Computed values

When NaIF₂ (P6₃/mmc) is calculated with r2SCAN meta-GGA, the ρ is 3.742 g cm⁻³, the ⟨dNN⟩ is 2.215 Å, the lattice constant a is 4.002 Å, the cell parameter along the c axis is 12.02 Å and the average nearest-neighbor distance at the 2-coordinate I site is 2.130 Å.

When ZnHf₂Mg (P4mm) is calculated with HSE06 hybrid DFT, the density of states within about 0.2 eV of the Fermi energy is 0.426 states/eV per atom and the Fermi-surface average of vF is 5.759 10⁵ m/s.

We ran HSE06 hybrid DFT on AlYO₃ (R-3c) (+2.4% isotropic strain within the (0001) plane) and found that its calculated smallest direct gap is 6.461 eV, its strain energy is 17.62 meV per atom and its mean in-plane stress σ∥ (positive = tensile) is 11.64 GPa.

We ran r2SCAN meta-GGA on Sn₂CoY (Cmcm) (remark: without LO-TO splitting) and found that its highest Γ-point phonon frequency is 205 cm⁻¹.

We ran rSCAN on Mg₅Se₄Te (R3m) (remark: doubtful: it includes the strain energy of another functional's geometry) and found that its formation energy per atom is -1.4 eV/atom.

We ran r2SCAN meta-GGA on AgCuSrGeSSe₃ (P1) and found that its calculated smallest direct gap is 0.867 eV.

We ran r2SCAN+rVV10+SOC on Y2IrIn (P4/mmm) and found that its formation energy per atom is -0.8 eV/atom.

When ZnPdLaSi₂ (I-4m2) is calculated with HSE06 hybrid DFT (remark: without LO-TO splitting), the highest Γ-point phonon frequency is 401 cm⁻¹.

When AsPO4 (Cmcm) is calculated with SevenNet-l3i5 (machine-learned potential), the shear modulus (VRH average) is 16.72 GPa, the isotropic Young's modulus in the Voigt–Reuss–Hill (VRH) scheme is 40.34 GPa, the VRH Poisson's ratio is 0.206, the polycrystalline P-wave velocity is 3.685 km/s, the vt (polycrystal) is 2.242 km/s and the ΘD (elastic) is 305.0 K.

We ran HISS on Rh₂Ta (Cmcm) (-1.2% isotropic strain within the (010) plane) and found that its calculated band gap is 0.0 eV.

We ran HSE06 hybrid DFT on WRb₂OCl₅ (I4mm) (uniaxially strained by +1.5% along [001]) and found that its density of states within about 0.2 eV of the Fermi energy is 0.423 states/eV per atom.

We ran SCAN+rVV10 on InLiGe₂O₆ (R3) (remark: doubtful: it includes the strain energy of another functional's geometry) and found that its formation energy per atom is -1.9 eV/atom.

We ran r2SCAN meta-GGA on PdZr2 (I4/mcm) and found that its density of states within about 0.2 eV of the Fermi energy is 1.074 states/eV per atom.

We ran HSE06 hybrid DFT on CuNiZrSi₂ (I-4m2) (uniaxially strained by -1.2% along [100]) and found that its calculated band gap is 0.0 eV.

We ran HSE06 hybrid DFT on Ga₂In₃P₂Sb₃ (R3m) and found that its calculated band gap is 0.0 eV.

When Al₂AgCuC₂O₂Cl₈ (P1) is calculated with optB88-vdW (remark: doubtful: it includes the strain energy of another functional's geometry), the formation energy per atom is -1.2 eV/atom.